Calculated properties

Ti₄Fe₂Ga₅ [P2/m] | DFT-r2SCAN | average QTAIM charge of Ti: 1.25 e | average QTAIM charge of Fe: -1.08 e | average QTAIM charge of Ga: -0.56 e
SrPt3ZnB [P6/mmm] | DFT-r2SCAN | average QTAIM charge of Sr: 1.43 e | average QTAIM charge of Pt: -0.70 e | average QTAIM charge of Zn: 0.37 e | average QTAIM charge of B: 0.30 e
SrRh2Al8 [Pbam] | DFT-r2SCAN | average QTAIM charge of Sr: 1.23 e | average QTAIM charge of Rh: -4.67 e | average QTAIM charge of Al: 1.01 e
Sr2Ni7 [R-3m] | DFT-r2SCAN | average QTAIM charge of Sr: 1.24 e | average QTAIM charge of Ni: -0.35 e
ScGaO3 [Pnma] | DFT-r2SCAN | average QTAIM charge of Sc: 2.11 e | average QTAIM charge of Ga: 2.00 e | average QTAIM charge of O: -1.37 e
Ti₂Mn [I4/mmm] | DFT-r2SCAN | average QTAIM charge of Ti: 0.83 e | average QTAIM charge of Mn: -1.65 e
Er₃Cu₄Ge₄ [Immm] | DFT-r2SCAN | average QTAIM charge of Er: 1.59 e | average QTAIM charge of Cu: -0.24 e | average QTAIM charge of Ge: -0.95 e
C₈H₁₄O₁₂Zn [P1̄] | r²SCAN+rVV10 | average QTAIM charge of Zn: 1.44 e | average QTAIM charge of H: 0.49 e | average QTAIM charge of C: 0.83 e | average QTAIM charge of O: -1.25 e
Lu₃SbO₇ [P1̄] | DFT-r2SCAN | average QTAIM charge of Lu: 2.23 e | average QTAIM charge of Sb: 3.08 e | average QTAIM charge of O: -1.40 e
MnInZrSe₃ [Cmcm] | DFT-r2SCAN | average QTAIM charge of Mn: 0.92 e | average QTAIM charge of In: 0.68 e | average QTAIM charge of Zr: 1.84 e | average QTAIM charge of Se: -1.14 e
Sr₃Ni₄Sn₄ [Immm] | DFT-r2SCAN | average QTAIM charge of Sr: 1.39 e | average QTAIM charge of Ni: -0.56 e | average QTAIM charge of Sn: -0.48 e
Sr₃Rh₇B₂ [R3̄m] | DFT-r2SCAN | average QTAIM charge of Sr: 1.30 e | average QTAIM charge of Rh: -0.57 e | average QTAIM charge of B: 0.05 e
Sr₂Ir₅B₄ [Fmmm] | DFT-r2SCAN | average QTAIM charge of Sr: 1.40 e | average QTAIM charge of Ir: -0.59 e | average QTAIM charge of B: 0.04 e
SrCu₂Sn [R3̄m] | DFT-r2SCAN | average QTAIM charge of Sr: 1.38 e | average QTAIM charge of Cu: -0.42 e | average QTAIM charge of Sn: -0.54 e
Ru2AlGe [P4/mmm] | DFT-r2SCAN | average QTAIM charge of Ru: -1.23 e | average QTAIM charge of Al: 2.06 e | average QTAIM charge of Ge: 0.40 e
CsTl₂PuCl₆ [P2₁/c] | r²SCAN+U | average QTAIM charge of Cs: 0.89 e | average QTAIM charge of Tl: 0.76 e | average QTAIM charge of Pu: 2.06 e | average QTAIM charge of Cl: -0.75 e
Sb₃As [R3̄m] | r²SCAN+rVV10 | average QTAIM charge of Sb: 0.13 e | average QTAIM charge of As: -0.39 e
BaNiSi₃ [Cmcm] | DFT-r2SCAN | average QTAIM charge of Ba: 1.19 e | average QTAIM charge of Ni: -0.65 e | average QTAIM charge of Si: -0.18 e
Tl₂Np₂ZrSe₆ [C2/m] | r²SCAN+rVV10 | average QTAIM charge of Tl: 0.59 e | average QTAIM charge of Np: 1.78 e | average QTAIM charge of Zr: 2.02 e | average QTAIM charge of Se: -1.13 e
Ta₂RhPt [I4/mmm] | DFT-r2SCAN | average QTAIM charge of Ta: 1.13 e | average QTAIM charge of Rh: -0.86 e | average QTAIM charge of Pt: -1.40 e
Y₃Ag₈ [C2/m] | DFT-r2SCAN | average QTAIM charge of Y: 1.69 e | average QTAIM charge of Ag: -0.63 e
Fe₄Ni₃ [I4/mmm] | DFT-r2SCAN | average QTAIM charge of Fe: 0.22 e | average QTAIM charge of Ni: -0.29 e
LaRh₂Bi₃ [Pmc2₁] | DFT-r2SCAN | average QTAIM charge of La: 1.43 e | average QTAIM charge of Rh: -0.81 e | average QTAIM charge of Bi: 0.06 e
YScIrPd [F4̄3m] | DFT-r2SCAN | average QTAIM charge of Y: 1.67 e | average QTAIM charge of Sc: 1.61 e | average QTAIM charge of Ir: -2.05 e | average QTAIM charge of Pd: -1.22 e
Y₇Zn₂Te₂ [Imm2] | DFT-r2SCAN | average QTAIM charge of Y: 1.21 e | average QTAIM charge of Zn: -2.47 e | average QTAIM charge of Te: -1.76 e
CoNi₃Pd₄ [C2/m] | DFT-r2SCAN | average QTAIM charge of Co: 0.51 e | average QTAIM charge of Ni: 0.25 e | average QTAIM charge of Pd: -0.32 e
CaPt₃Ge [P4mm] | DFT-r2SCAN | average QTAIM charge of Ca: 1.47 e | average QTAIM charge of Pt: -0.67 e | average QTAIM charge of Ge: 0.56 e
Hg₂Nb₂O₇ [Fd3̄m] | DFT-r2SCAN | average QTAIM charge of Hg: 1.15 e | average QTAIM charge of Nb: 2.93 e | average QTAIM charge of O: -1.17 e
Sc₂Pt₄Si₃ [Cmce] | DFT-r2SCAN | average QTAIM charge of Sc: 1.69 e | average QTAIM charge of Pt: -1.57 e | average QTAIM charge of Si: 0.96 e
Sc₂Hf₃Al [Cmmm] | DFT-r2SCAN | average QTAIM charge of Sc: 1.18 e | average QTAIM charge of Hf: -0.34 e | average QTAIM charge of Al: -1.34 e
LaRhPtIn [P6̄m2] | DFT-r2SCAN | average QTAIM charge of La: 1.55 e | average QTAIM charge of Rh: -0.84 e | average QTAIM charge of Pt: -1.18 e | average QTAIM charge of In: 0.46 e
Mg₅Rh₆Sb [Immm] | DFT-r2SCAN | average QTAIM charge of Mg: 1.59 e | average QTAIM charge of Rh: -1.40 e | average QTAIM charge of Sb: 0.41 e